Compound & System & Theory & Remark & one-third of the trace of the ¹H hyperfine tensor [MHz] & Smallest-magnitude eigenvalue of the ¹H hyperfine matrix [MHz] & Principal value of A(¹H) with the second-largest magnitude [MHz] & ¹H hyperfine interaction along the principal axis of strongest coupling [MHz] \\
\hline
a-InGaZnO4 obtained at a quenching rate of 270 K ps⁻¹ & H atom (neighbours Zn at 1.66 Å (which has 3 O), Zn at 1.69 Å (3 O); nearest O at 2.78 and 2.81 Å) at an O vacancy holding one H (charge 0; as H on metal; the missing O was bonded to 1 In and 3 Zn; nearest metals Zn at 1.9 Å, Zn at 2.1 Å, Zn at 2.3 Å, In at 2.5 Å and Ga at 3.7 Å) & HSE06 on r2SCAN geometries & not checked against measurements; a learned potential made the glass; the structure isn't a minimum in HSE06; this form is never the stable one in HSE06 & 23.1 & 19.7 & 20.1 & 29.4 \\